Computed values

r2SCAN run on (110)-oriented ZrIrNiAl surface (space group F4̄3m, #216), 4.4 Å film finished: surface energy σ = 1.71 J/m²